When the reaction N-H* + SiH3(NiPr2) → N-SiH3* + HNiPr2 (SiH3(NiPr2) = (diisopropylamino)silane) on amorphous Si$_{3}$N$_{4}$ film surface with NH$_{2}$ and NH site densities of 4.3 and 4.3 nm⁻², respectively (surface cell area 1.16 nm², p = 10 Pa) is calculated with transition-state theory on optB88-vdW//r2SCAN+rVV10 (remark: r2SCAN+rVV10 missed its lab check on sticking probabilities; a lower path may exist; its edge-sharing tetrahedra may be unusually reactive; one patch of a glass that a learned potential made; the slab has a lower form), the log10 of the net rate per site in s⁻¹, ignoring competing reactions (150 °C) is -7.0, the log10 of the net rate per site in s⁻¹, ignoring competing reactions (250 °C) is -6.1, the log10 of the net rate per site in s⁻¹, ignoring competing reactions (350 °C) is -5.5 and the log10 of the net rate per site in s⁻¹, ignoring competing reactions (450 °C) is -5.0.

When Ba$_{3}$Hg$_{10}$In (No. 71) (r2SCAN-relaxed structure, a < b < c) is calculated with LAK + Boltzmann transport with a constant mean free path (remark: the same calculation in r2SCAN missed its lab check), the apparent carrier density from the size of the mean Hall coefficient at 295 K is 2.85 ×10²² cm⁻³ and the Hall mobility at 295 K per nm of mean free path is 0.756 cm²/(V s).

We ran transition-state theory on RPBE//r2SCAN+rVV10 on the reaction NH3(g) → NH2* + H* (dissociative adsorption) at facing atoms of two dimer rows (bare Si and bare Si) on pristine Si(001)(2×1) (periodic cell with a 2.36 nm² cross section) (remark: r2SCAN+rVV10 missed its lab check on barriers; the path was followed in a higher electronic state) and found that its log10 of the rate of crossing the barrier in s⁻¹ (from the gas at 1 Torr, per free site, 600 °C) is 1.7, its log10 of the rate of crossing the barrier in s⁻¹ (from the gas at 1 Torr, per free site, 800 °C) is 1.9, its log10 of the rate of crossing the barrier in s⁻¹ (from the gas at 1 Torr, per free site, 1000 °C) is 2.0, its log10 of the rate constant of crossing the barrier in s⁻¹ (from the adsorbed state, 400 °C) is 4.8, its log10 of the rate constant of crossing the barrier in s⁻¹ (from the adsorbed state, 600 °C) is 6.6 and its log10 of the rate constant of crossing the barrier in s⁻¹ (from the adsorbed state, 800 °C) is 7.7.

When the aqueous cleavage of the Si-C bond of SiF3-CH3 (a cluster model of a low-k organosilicate) by OH⁻ (2 further explicit waters, etchant at 1 mol/L, associative path) is calculated with PBE0-D3(BJ)/SMD//B3LYP-D4 (remark: this method missed its lab check), the Gibbs energy barrier at 25 °C (largest rise from the reactants or any minimum reached first) is 138.4 kJ/mol and the log10 of the Eyring rate per bond in s⁻¹ (25 °C, 1 mol/L of etchant) is -11.5.

When a Si atom (bonded to 4 O at 1.62 to 1.64 Å; 2.1 Å into the amorphous SiO2 from the Si/SiO2 interface at the channel's upper face) in a stack of HfO2/SiO2 on Si(110) is calculated with hybrid DFT (HSE06) (remark: one small model of the interface), the intrinsic-atomic-orbital (IAO) charge of Si (ground state) is 1.80 e.

When the reaction Al(CH3CH(CH2)CH3)2Cl* → Al(CH3CH(CH2)CH3)Cl* + CH3CH(CH2)CH3* on Al/Rh-terminated RhAl(110) is calculated with r2SCAN+rVV10//rev-vdW-DF2 (remark: the same calculation in rev-vdW-DF2 missed its lab check), the energy of the transition state relative to the gas-phase reactant is -1.87 eV.

We ran PBEsol at r2SCAN's lattice on the Sr$_{Zr}$–H$_{i}$ center in m-zirconium oxide (charge -1, C1 symmetry, local vibrational mode: the 2nd highest of 2, a bend or wag of H across its bond to O) (remark: the structure may be metastable in r2SCAN) and found that its harmonic wavenumber is 1070 cm-1.

When the gas-phase reaction AsH2(iPr) → AsH + C3H8 is calculated with ωB97M-V//PBE0-D3(BJ) (remark: not checked against measurements), the reaction enthalpy at 298 K is 122.0 kJ/mol, the Gibbs energy of reaction at 298 K and 1 bar is 80 kJ/mol, the Gibbs energy of reaction at 500 K and 1 bar is 52 kJ/mol and the Gibbs energy of reaction at 700 K and 1 bar is 25 kJ/mol.

When free-standing 2H-MoSe$_{2}$ monolayer with Bi at the Se site is calculated with rev-vdW-DF2 (remark: a lower bound, as the guest's own compounds aren't counted; not checked against measurements), the formation energy when neutral (Mo-rich, with Bi from solid Bi) is 1.24 eV and the formation energy when neutral (Se-rich, with Bi from solid Bi) is 2.17 eV.

We ran B2GP-PLYP-D3(BJ)//ωB97X-D3(BJ) on the gas-phase dissociation GaMe2(OMe) → GaMe2 + OCH3 (remark: not checked against measurements) and found that its bond dissociation energy at 0 K is 4.12 eV.

We ran HSE06-D3(BJ)//r2SCAN+rVV10 on the reaction HCOOH → CH2O2(CH3)* (in which the surface's Si-C bond parts, with what it took from the surface in brackets) on methyl-terminated amorphous SiO$_{2}$ with residual OH (2.8 Si-CH$_{3}$ and 1.4 OH per nm²), a model of SiOCH (lateral cell area: 1.45 nm²) (remark: r2SCAN+rVV10 missed its lab check on barriers; one patch of a glass that a learned potential made; the slab may have a lower form) and found that its activation barrier (from the adsorbed state) is 3.23 eV and its transition-state energy (relative to the separated reactants) is 2.45 eV.

When a Ga atom (neighbours O at 1.82, 1.84, 1.97 and 2.02 Å; H at 1.95 Å; nearest metal Zn at 2.89 Å; 1.95 Å from the defect) at interstitial H (charge 0; as H on metal; nearest metals Zn at 1.7 Å, Ga at 2.0 Å, Zn at 3.3 Å, Zn at 3.7 Å and In at 3.7 Å) in low-density amorphous InGaZnO$_{4}$ (4.75 g/cm³) is calculated with LAK on r2SCAN geometries (remark: a learned potential made the glass; the structure isn't a minimum in HSE06; this form is never the stable one in HSE06), the net s spin on the atom (in its PAW sphere) is -0.006 electrons, the net p spin on the atom (in its PAW sphere) is -0.002 electrons and the net d spin on the atom (in its PAW sphere) is 0.012 electrons.

When the gas-phase reaction InH3 → InH + H2 is calculated with r2SCAN-D4//PBE0-D3(BJ) (remark: not checked against measurements), the reaction enthalpy at 298 K is 19.2 kJ/mol.

We ran rev-vdW-DF2 on the Br_Sc defect 4.9 Å beneath the Al/Sc-terminated (111) surface of Al$_{3}$Sc (relaxed Br position: off-site) (remark: this method missed its lab check on pure metals) and found that its substitution energy (Br taken from gaseous HBr minus ½ H2, Sc returned to solid Sc) is 4.33 eV.

We ran scalar-relativistic Hartree-Fock on a pair of neutral Xe and Bi atoms in vacuum (lowest state found, E(AB) − E(A) − E(B)) (remark: not checked against measurements) and found that its interaction energy (0.4 Å apart) is 9453.0 eV, its interaction energy (0.45 Å apart) is 6672.4 eV, its interaction energy (0.5 Å apart) is 4874.9 eV, its interaction energy (0.6 Å apart) is 2750.6 eV, its interaction energy (0.7 Å apart) is 1618.6 eV and its interaction energy (0.8 Å apart) is 1006.6 eV.

We ran r2SCAN+rVV10//rev-vdW-DF2 on the surface reaction AlClI_ads → AlCl_ads + I_ads on CoAl(110), Al/Co termination (remark: this method puts whole depositions too far uphill; a bond is so stretched that an adsorbate may be little more than its pieces; the slab's lower magnetic state isn't used) and found that its reaction energy (each species adsorbed separately) is -0.17 eV.